Computed values

Compound & Symmetry & System & Theory & Result \\
\hline
K$_3$SbTe$_3$ & P2$_1$3, cubic & - & r2SCAN+rVV10 & electron effective mass for density of states calculations 12 m₀; CB effective density of states at 300 K 1e+21 cm⁻³; ΔE to next CB 0.00 eV; valence-band hole effective mass 5.6 m₀; hole DOS mass m$_{dh}$ 10 m₀; valence band effective density of states N$_v$ at 300 K 8.5e+20 cm⁻³ \\
SrRuSn$_4$ & I4/mcm, tetragonal & - & r2SCAN & electronic DOS at the Fermi energy 0.34 per eV per atom \\
Ti$_2$Rh$_3$Ir$_3$ & Pmmm, orthorhombic & - & r2SCAN & cell volume per atom 14.1 Å^3/atom \\
C$_{10}$H$_{10}$N$_4$O & P$\bar{1}$, triclinic & - & HSE06 & calculated direct band gap 3.84 eV; calculated band-gap energy (incl. SOC) 3.84 eV \\
SrNiSi3 & I4mm & - & r2SCAN & volume-normalised absorption cross-section of a small spherical particle in water over 400–700 nm 13 μm²/μm³; volume-normalised absorption cross-section of a small spherical particle in water over 700–1350 nm 5.8 μm²/μm³ \\
Sb2F7 & P21/m & 121Sb Mössbauer spectrum & r2SCAN+rVV10 & average isomer shift relative to InSb -3.32 mm/s \\
TiGeSe$_3$ & P$\bar{1}$, triclinic & - & r2SCAN+rVV10 & second-order elastic constant C$_{45}$ -0.5 GPa; second-order elastic constant C$_{46}$ -5.3 GPa; second-order elastic constant C$_{56}$ 0.6 GPa \\
delta-Ti3Hg & Pm-3m & - & r2SCAN & CIELAB lightness L* 77; CIELAB a* 6; CIELAB b* 8; chroma in the CIE L*a*b* colour space 10 \\
Y$_3$Au$_2$Ga$_9$ & Immm, orthorhombic & - & r2SCAN & calculated band gap E$_g$ 0.00 eV \\
In$_5$GaS$_6$ & P2$_1$/m, monoclinic & - & r2SCAN & theoretical density 4.61 g/cm3 \\
MoTeS & P6$_3$mc, hexagonal & - & r2SCAN+rVV10 shifted to the HSE06 gap & calculated absorption onset relative to the band gap 0.85 eV; direct optical absorption onset E$_{onset}$ at 10 μm⁻¹ 1.89 eV; 589 nm absorption coefficient due to k-conserving transitions 25 per μm; maximum theoretical PV efficiency for a 0.5-micrometer-thick absorber (direct absorption only) 11.4 % \\
ordered Ba$_2$Ge$_{0.5}$Si$_{0.5}$ & R$\bar{3}$m, rhombohedral & - & r2SCAN + SOC & magnitude of the valence-band spin splitting 0.00 meV; valence-band spin-splitting coefficient α 0.00 eV Å; spin splitting Δ$_{CB}$ 0.00 meV; k-linear conduction-band spin-splitting coefficient 0.00 eV Å \\
NpF$_5$ & C2/c, monoclinic & - & r2SCAN+rVV10 & valence band effective density of states N$_v$ at 300 K 8.6e+20 cm⁻³; separation of the two highest valence bands in the VBM spin channel 0.00 eV; energy distance to the opposite-spin VBM 2.40 eV \\
NiSiSe & Pca21 & - & HSE06 & calculated direct band gap 0.85 eV; calculated band-gap energy (incl. SOC) 0.34 eV \\
Nb6RhC4 & Cmcm & - & r2SCAN & ε$_2$ at 0.5 eV excluding the intraband (Drude) term 99; ε$_2$ at 0.75 eV excluding the intraband (Drude) term 65; ε$_2$ at 1 eV excluding the intraband (Drude) term 45; ε$_2$ at 1.25 eV excluding the intraband (Drude) term 35; ε$_2$ at 1.5 eV excluding the intraband (Drude) term 29; ε$_2$ at 2 eV excluding the intraband (Drude) term 22 \\
Ni$_3$Ir$_2$Pt$_2$ & C2/m, monoclinic & - & r2SCAN & mean net atomic charge of Ni from Bader analysis 0.33 e; mean net atomic charge of Ir from Bader analysis -0.08 e; mean net atomic charge of Pt from Bader analysis -0.42 e \\
CsLiAlSb$_2$ & C2/m, monoclinic & - & r2SCAN+rVV10 & density of states at the Fermi level with spin-orbit coupling 0.16 per eV per atom \\
YTe & P6$_3$/mmc, hexagonal & - & r2SCAN+rVV10 & ε$_2$ at 3 eV excluding the intraband (Drude) term 2.9; ε$_2$ at 5 eV excluding the intraband (Drude) term 8.2 \\
Cs$_2$TiO(P$_2$O$_7$) & Pnma, orthorhombic & - & r2SCAN & nearest-neighbour bond length d(P–O) 1.49 Å; nearest-neighbour bond length d(Ti–O) 1.65 Å; nearest-neighbour bond length d(Cs–O) 3.00 Å \\
MgMn2Au4Al & P4/mmm & - & r2SCAN & bare plasma frequency ω$_{pl}$ 5.63 eV; root-mean-square Fermi velocity 8.13 ×10⁵ m/s; product of electrical resistivity ρ and carrier mean free path λ 13.5 ×10⁻¹⁶ Ω m²; smallest principal plasma frequency 3.88 eV; ω$_p$,max 6.33 eV; figure of merit ρλ along the optimal transport axis 10.9 ×10⁻¹⁶ Ω m² \\
Sn3O2F2 & Pnma & - & r2SCAN+rVV10 & distance to the convex hull 110 meV/atom; cohesion energy 4.33 eV/atom; theoretical density 5.06 g/cm3; E$_{form}$ (SOC) -1.764 eV/atom \\
Y$_5$AgAu$_2$ & I4/mcm, tetragonal & - & r2SCAN & cell volume per atom 26.2 Å^3/atom \\
Sr$_2$CrPd$_3$As$_4$ & P$\bar{4}$m2, tetragonal & - & r2SCAN & EFG tensor eigenvalue V$_{zz}$ for Sr 0.74 ×10²¹ V/m²; EFG asymmetry parameter η at the Sr site 0.16; absolute value of the nuclear quadrupole coupling constant of strontium 5.44 MHz; highest zero-field quadrupole resonance frequency of the Sr nuclei 0.904 MHz; EFG tensor eigenvalue V$_{zz}$ for Cr 0.09 ×10²¹ V/m²; EFG asymmetry parameter η at the Cr site 0.00 \\
TlSn$_2$VF$_8$ & P$\bar{1}$, triclinic & 119Sn Mössbauer parameters & r2SCAN & isomeric shift of Sn referred to CaSnO$_3$ or SnO$_2$ 3.48 mm/s; quadrupole splitting ΔE$_Q$ of Sn 1.91 mm/s; EFG tensor eigenvalue V$_{zz}$ for Sn -22.4 ×10²¹ V/m²; EFG asymmetry parameter η at the Sn site 0.41 \\